DFT results

formula  system  theory  remark  result
gas-phase reaction Zr(SiH3)4 → Zr(SiH3)3 + SiH3  -  a collision-limit estimate on ωB97M(2)//PBE0-D3(BJ)  not checked against measurements  upper limit of log10 k∞ (k∞ in s⁻¹) at 300 °C -2.4; upper limit of log10 k∞ (k∞ in s⁻¹) at 400 °C 0.6
gas-phase reaction InMeF2 → InF2 + Me  -  a collision-limit estimate on ωB97M(2)//PBE0-D3(BJ)  not checked against measurements  upper limit of log10 k∞ (k∞ in s⁻¹) at 200 °C -12.1; upper limit of log10 k∞ (k∞ in s⁻¹) at 300 °C -6.9; upper limit of log10 k∞ (k∞ in s⁻¹) at 400 °C -3.2
gas-phase reaction Ca(Me-amd)2 → Ca(Me-amd) + Me-amd  Me-amd: N,N'-dimethylacetamidinato  a collision-limit estimate on r2SCAN-D4//PBE0-D3(BJ)  not checked against measurements  upper limit of log10 k∞ (k∞ in s⁻¹) at 200 °C -23.6; upper limit of log10 k∞ (k∞ in s⁻¹) at 300 °C -15.8; upper limit of log10 k∞ (k∞ in s⁻¹) at 400 °C -10.4
gas-phase reaction LaCp2(NHtBu) → LaCp2 + NHtBu  -  a collision-limit estimate on ωB97M(2)//PBE0-D3(BJ)  not checked against measurements  upper limit of log10 k∞ (k∞ in s⁻¹) at 200 °C -20.6; upper limit of log10 k∞ (k∞ in s⁻¹) at 300 °C -13.4; upper limit of log10 k∞ (k∞ in s⁻¹) at 400 °C -8.3